titanium silicon carbide [No. 194], Pt(i) migration by PBEsol on r2SCAN geometries (remark: not checked against measurements) => in-plane migration barrier, (001) plane 0.22 eV, transition-state solution energy of Pt, highest saddle, vs. elemental bulk Pt 0.36 eV